Bi2Sr3Si3S12 [Ia-3d]
functional: r2SCAN+rVV10
calculated energy band gap: 1.76 eV

Fe2Th2I [P63/mmc]
functional: DFT (r2SCAN)
modulus of rigidity (G): 25 GPa
elastic modulus: 66 GPa